Calculated properties

When gaseous PdH(acac) (name: (acetylacetonato)hydridopalladium) is calculated with binary-encounter-Bethe (BEB) theory on G0W0 levels//ωB97X-D3(BJ) (remark: not checked against measurements), the electron-impact ionization rate constant (Maxwellian EEDF, T$_e$ = 2 eV) is 7.2e-16 m³/s, the electron-impact ionization rate constant (Maxwellian EEDF, T$_e$ = 3 eV) is 5.2e-15 m³/s, the electron-impact ionization rate constant (Maxwellian EEDF, T$_e$ = 5 eV) is 3.2e-14 m³/s and the electron-impact ionization rate constant (Maxwellian EEDF, T$_e$ = 10 eV) is 1.6e-13 m³/s.

We ran binary-encounter-Bethe (BEB) theory on Hartree-Fock orbitals with an ωB97M-V threshold on gaseous Ti(GeH3)(NMe2)3 (name: tris(dimethylamido)(germyl)titanium) (remark: not checked against measurements) and found that its electron-impact ionization rate constant (Maxwellian EEDF, T$_e$ = 2 eV) is 1.1e-15 m³/s, its electron-impact ionization rate constant (Maxwellian EEDF, T$_e$ = 3 eV) is 7.5e-15 m³/s, its electron-impact ionization rate constant (Maxwellian EEDF, T$_e$ = 5 eV) is 4.4e-14 m³/s and its electron-impact ionization rate constant (Maxwellian EEDF, T$_e$ = 10 eV) is 2.2e-13 m³/s.

When gaseous SiHEt2 (name: diethylhydridosilicon) is calculated with binary-encounter-Bethe (BEB) theory on G0W0 levels//ωB97X-D3(BJ) (remark: not checked against measurements), the electron-impact ionization rate constant (Maxwellian EEDF, T$_e$ = 2 eV) is 6e-16 m³/s, the electron-impact ionization rate constant (Maxwellian EEDF, T$_e$ = 3 eV) is 4.1e-15 m³/s, the electron-impact ionization rate constant (Maxwellian EEDF, T$_e$ = 5 eV) is 2.5e-14 m³/s and the electron-impact ionization rate constant (Maxwellian EEDF, T$_e$ = 10 eV) is 1.2e-13 m³/s.

We ran binary-encounter-Bethe (BEB) theory on G0W0 levels//ωB97X-D3(BJ) on gaseous PH(OMe) (name: hydrido(methoxo)phosphorus) (remark: not checked against measurements) and found that its electron-impact ionization rate constant (Maxwellian EEDF, T$_e$ = 2 eV) is 3.2e-16 m³/s, its electron-impact ionization rate constant (Maxwellian EEDF, T$_e$ = 3 eV) is 2.2e-15 m³/s, its electron-impact ionization rate constant (Maxwellian EEDF, T$_e$ = 5 eV) is 1.3e-14 m³/s and its electron-impact ionization rate constant (Maxwellian EEDF, T$_e$ = 10 eV) is 6.2e-14 m³/s.

When gaseous SbH2(SiMe3) (name: dihydrido(trimethylsilyl)antimony) is calculated with binary-encounter-Bethe (BEB) theory on G0W0 levels//ωB97X-D3(BJ) (remark: not checked against measurements), the electron-impact ionization rate constant (Maxwellian EEDF, T$_e$ = 2 eV) is 8e-16 m³/s, the electron-impact ionization rate constant (Maxwellian EEDF, T$_e$ = 3 eV) is 5.7e-15 m³/s, the electron-impact ionization rate constant (Maxwellian EEDF, T$_e$ = 5 eV) is 3.3e-14 m³/s and the electron-impact ionization rate constant (Maxwellian EEDF, T$_e$ = 10 eV) is 1.5e-13 m³/s.

When gaseous Si(NMe2)3(OMe) (name: tris(dimethylamino)(methoxy)silane) is calculated with binary-encounter-Bethe (BEB) theory on G0W0 levels//ωB97X-D3(BJ) (remark: not checked against measurements), the electron-impact ionization rate constant (Maxwellian EEDF, T$_e$ = 2 eV) is 1.1e-15 m³/s, the electron-impact ionization rate constant (Maxwellian EEDF, T$_e$ = 3 eV) is 7.5e-15 m³/s, the electron-impact ionization rate constant (Maxwellian EEDF, T$_e$ = 5 eV) is 4.5e-14 m³/s and the electron-impact ionization rate constant (Maxwellian EEDF, T$_e$ = 10 eV) is 2.3e-13 m³/s.

We ran binary-encounter-Bethe (BEB) theory on G0W0 levels//ωB97X-D3(BJ) on gaseous Te(tBu)F (name: (tert-butyl)fluorotellurium) (remark: not checked against measurements) and found that its electron-impact ionization rate constant (Maxwellian EEDF, T$_e$ = 2 eV) is 7.5e-16 m³/s, its electron-impact ionization rate constant (Maxwellian EEDF, T$_e$ = 3 eV) is 4.8e-15 m³/s, its electron-impact ionization rate constant (Maxwellian EEDF, T$_e$ = 5 eV) is 2.7e-14 m³/s and its electron-impact ionization rate constant (Maxwellian EEDF, T$_e$ = 10 eV) is 1.3e-13 m³/s.

We ran binary-encounter-Bethe (BEB) theory on G0W0 levels//ωB97X-D3(BJ) on gaseous B(CF3)3 (name: tris(trifluoromethyl)borane) (remark: not checked against measurements) and found that its electron-impact ionization rate constant (Maxwellian EEDF, T$_e$ = 2 eV) is 2.8e-17 m³/s, its electron-impact ionization rate constant (Maxwellian EEDF, T$_e$ = 3 eV) is 5.1e-16 m³/s, its electron-impact ionization rate constant (Maxwellian EEDF, T$_e$ = 5 eV) is 6.6e-15 m³/s and its electron-impact ionization rate constant (Maxwellian EEDF, T$_e$ = 10 eV) is 5.8e-14 m³/s.

When gaseous LaS (name: lanthanum monosulfide) is calculated with binary-encounter-Bethe (BEB) theory on G0W0 levels//ωB97X-D3(BJ) (remark: not checked against measurements), the electron-impact ionization rate constant (Maxwellian EEDF, T$_e$ = 2 eV) is 3.6e-15 m³/s, the electron-impact ionization rate constant (Maxwellian EEDF, T$_e$ = 3 eV) is 1.5e-14 m³/s, the electron-impact ionization rate constant (Maxwellian EEDF, T$_e$ = 5 eV) is 5.3e-14 m³/s and the electron-impact ionization rate constant (Maxwellian EEDF, T$_e$ = 10 eV) is 1.6e-13 m³/s.

When gaseous iPr-fmd (name: the neutral radical of the N,N'-diisopropylformamidinato ligand) is calculated with binary-encounter-Bethe (BEB) theory on G0W0 levels//ωB97X-D3(BJ) (remark: not checked against measurements), the electron-impact ionization rate constant (Maxwellian EEDF, T$_e$ = 2 eV) is 4.4e-16 m³/s, the electron-impact ionization rate constant (Maxwellian EEDF, T$_e$ = 3 eV) is 4e-15 m³/s, the electron-impact ionization rate constant (Maxwellian EEDF, T$_e$ = 5 eV) is 2.8e-14 m³/s and the electron-impact ionization rate constant (Maxwellian EEDF, T$_e$ = 10 eV) is 1.6e-13 m³/s.

We ran binary-encounter-Bethe (BEB) theory on G0W0 levels//ωB97X-D3(BJ) on gaseous Mo(NtBu)2Br2 (name: dibromobis(tert-butylimido)molybdenum) (remark: not checked against measurements) and found that its electron-impact ionization rate constant (Maxwellian EEDF, T$_e$ = 2 eV) is 1.1e-15 m³/s, its electron-impact ionization rate constant (Maxwellian EEDF, T$_e$ = 3 eV) is 9.1e-15 m³/s, its electron-impact ionization rate constant (Maxwellian EEDF, T$_e$ = 5 eV) is 5.8e-14 m³/s and its electron-impact ionization rate constant (Maxwellian EEDF, T$_e$ = 10 eV) is 3e-13 m³/s.

When gaseous Bi(NMe2)3 (name: tris(dimethylamido)bismuth) is calculated with binary-encounter-Bethe (BEB) theory on G0W0 levels//ωB97X-D3(BJ) (remark: not checked against measurements), the electron-impact ionization rate constant (Maxwellian EEDF, T$_e$ = 2 eV) is 1.5e-15 m³/s, the electron-impact ionization rate constant (Maxwellian EEDF, T$_e$ = 3 eV) is 9.4e-15 m³/s, the electron-impact ionization rate constant (Maxwellian EEDF, T$_e$ = 5 eV) is 5.1e-14 m³/s and the electron-impact ionization rate constant (Maxwellian EEDF, T$_e$ = 10 eV) is 2.4e-13 m³/s.

When gaseous GeH2(SMe2) (name: (dimethyl sulfide)dihydridogermanium) is calculated with binary-encounter-Bethe (BEB) theory on G0W0 levels//ωB97X-D3(BJ) (remark: not checked against measurements), the electron-impact ionization rate constant (Maxwellian EEDF, T$_e$ = 2 eV) is 1e-15 m³/s, the electron-impact ionization rate constant (Maxwellian EEDF, T$_e$ = 3 eV) is 6.1e-15 m³/s, the electron-impact ionization rate constant (Maxwellian EEDF, T$_e$ = 5 eV) is 3.1e-14 m³/s and the electron-impact ionization rate constant (Maxwellian EEDF, T$_e$ = 10 eV) is 1.3e-13 m³/s.